{"formula": "Zr5TiNi6BAs5", "sg": "P2_1/m", "xc": "r2SCAN meta-GGA", "formation energy [eV/atom]": -0.88}
{"formula": "Cs3Bi2Cu3O6", "sg": "R-3m", "case": "(0001) face", "xc": "r2SCAN meta-GGA", "remark": "may be polar", "surface energy [J/m2]": 0.33}
{"formula": "Dy2CrO6", "sg": "C2/c", "xc": "HSE06 hybrid DFT", "remark": "4f levels left out", "theoretical band gap [eV]": 3.05}
{"formula": "Nb3Co3AlSnSb", "sg": "Cm", "xc": "r2SCAN meta-GGA", "theoretical least direct gap [eV]": 1.29}
{"formula": "B3CN3", "sg": "Cc", "xc": "r2SCAN meta-GGA", "theoretical band gap [eV]": 1.47}
{"formula": "Zn2BeS3", "sg": "Cmc21", "xc": "HSE06 with spin-orbit coupling where it matters, averaged at 300 K, over all directions", "mean hole mass in HSE06 [mₑ]": 0.75}
{"formula": "ThZr2N4", "sg": "Pnma", "xc": "the study of doping limits (r2SCAN, against HSE06's band edges)", "p-type doping limit above the valence-band top [eV]": 0.52, "n-type doping limit below the conduction-band bottom [eV]": -0.34}
{"formula": "Cu3AsS4", "sg": "I-42m", "lab value": "density 4.4 g/cm³ (luzonite, specific gravity of mineral)", "xc": "r2SCAN meta-GGA", "density [g/cm³]": 4.51, "energy above competing phases [meV/atom]": 22, "cohesive energy [eV/atom]": 3.58}
{"formula": "Ba3AgTeO6Cl", "sg": "P2_1/m", "case": "(001) face", "xc": "r2SCAN meta-GGA", "surface energy [J/m2]": 0.12}
{"formula": "CaMg2Te3", "sg": "P6_3/mmc", "xc": "r2SCAN meta-GGA", "density [g/cm³]": 4.62, "energy above competing phases [meV/atom]": 60, "cohesive energy [eV/atom]": 3.34}
{"formula": "Ta8SbSe", "sg": "Pmma", "xc": "r2SCAN meta-GGA", "density [g/cm³]": 13.88, "energy above competing phases [meV/atom]": 59, "states at Fermi level [per eV per atom]": 0.68}
{"formula": "BaLaPd2", "sg": "P2_1/m", "xc": "r2SCAN meta-GGA", "formation energy [eV/atom]": -0.72}
{"formula": "KNi2AlO6", "sg": "P6_3/m", "xc": "r2SCAN+U", "shear modulus [GPa]": 41, "Young's modulus [GPa]": 103}
{"formula": "Sr4NiFe3O12", "sg": "Im-3m", "xc": "r2SCAN meta-GGA", "volume [Å³/atom]": 11.1}
{"formula": "LaCr4C4", "sg": "I4/m", "case": "V_C×", "xc": "r2SCAN meta-GGA", "change of the net moment by a vacancy [μB]": 1.88}
{"formula": "SrLaAlGeO6", "sg": "I-4", "xc": "r2SCAN meta-GGA", "density [g/cm³]": 6.40, "cohesive energy [eV/atom]": 6.07}
{"formula": "MnFeAl3Si", "sg": "Amm2", "xc": "HSE06 hybrid DFT", "theoretical band gap [eV]": 0.12}
{"formula": "Sn2SiSe4", "sg": "P212121", "xc": "G0W0@r2SCAN (with r2SCAN's spin-orbit coupling added)", "theoretical least direct gap by G0W0 with spin-orbit coupling [eV]": 2.22, "theoretical excess of the least direct gap over the band gap by G0W0 with spin-orbit coupling [eV]": 0.07}
{"formula": "CaBePF", "sg": "P4/nmm", "xc": "HSE06 hybrid DFT", "formation energy [eV/atom]": -2.04}
{"formula": "GaOF", "sg": "Pmmn", "xc": "HSE06 hybrid DFT", "theoretical band gap [eV]": 5.08}
{"formula": "AgZnTe2", "sg": "I-42d", "xc": "r2SCAN meta-GGA", "formation energy [eV/atom]": -0.23}
{"formula": "Mg15Ni16PdO32", "sg": "I4/mmm", "xc": "r2SCAN+U", "density [g/cm³]": 5.38, "energy above competing phases [meV/atom]": 35}
{"formula": "Mg11Zn4ScS16", "sg": "I4/mmm", "case": "(301) surface", "xc": "DFT (PBEsol)", "surface energy [J/m2]": 0.66}
{"formula": "BaSc2Se4", "sg": "Pnma", "xc": "r2SCAN meta-GGA", "formation energy [eV/atom]": -2.13}
{"formula": "ZrTa8S", "sg": "P4/nmm", "xc": "r2SCAN meta-GGA", "net magnetic moment [μB/atom]": 0.00}
{"formula": "Ta21Se4S3", "sg": "Cm", "xc": "r2SCAN meta-GGA", "mean surface energy of the equilibrium shape [J/m²]": 0.61, "share of the equilibrium shape on its main form of face [%]": 76, "flatness of the equilibrium shape": 6.56, "elongation of the equilibrium shape": 1.01, "sphericity of the equilibrium shape": 0.55, "formation energy of a 5 nm particle [eV per atom]": -0.227}
{"formula": "RaB2O4", "sg": "Pnnm", "xc": "HSE06 hybrid DFT", "theoretical least direct gap [eV]": 6.50}
{"formula": "CoSi2", "sg": "P4/mmm", "lab value": "CoSi2 (Fm-3m): cohesive energy 341.1 kcal/mol (latent heat of sublimation); CoSi2 (cubic, Fm-3m): density 4.9 g/cm³ (298 K)", "xc": "r2SCAN meta-GGA", "density [g/cm³]": 5.11, "cohesive energy [eV/atom]": 4.93, "states at Fermi level [per eV per atom]": 0.238}
{"formula": "Ca7Mn16BeAs16", "sg": "Pm", "xc": "r2SCAN meta-GGA", "largest atomic moment [μB]": 4.50, "magnetisation [T]": 0.00, "lead of parallel spins over the best other order [meV per magnetic atom]": -319}
{"formula": "CsIr(SO4)2", "sg": "C2/m", "xc": "the study of doping limits (r2SCAN, against HSE06's band edges)", "p-type doping limit above the valence-band top [eV]": -1.70}
{"formula": "Ta2O5", "sg": "Pnma", "xc": "HSE06 hybrid DFT", "net magnetic moment [μB/atom]": 0.00}
{"formula": "Ba2Si5N8", "sg": "Pmn2_1", "xc": "the study of doping limits (r2SCAN, against HSE06's band edges)", "p-type doping limit above the valence-band top [eV]": 0.09, "n-type doping limit below the conduction-band bottom [eV]": 0.71}